Compound	Space group	Functional	Remark	net magnetic moment μ [μB/atom]
BiNi2Tm5	I4/mcm, No. 140	DFT-r2SCAN	4f moments left out	0.0
MnFe3Ga2	Cmmm	DFT-r2SCAN	-	1.8
CuGa7La8O24	P-1, No. 2	DFT-HSE06	-	0.0
O3ScSi	P-31m, No. 162	DFT-r2SCAN	-	0.0
Al8FeO28Si7	P1, No. 1	DFT-r2SCAN	the magnetic order is undecided	0.1
Nb3SbTe3	P6_3/m, No. 176	r2SCAN+rVV10	-	0.0
LiMgO4Sb	Imma, No. 74	DFT-HSE06	-	0.0
MgZnSeS	P3m1	r2SCANh	-	0.0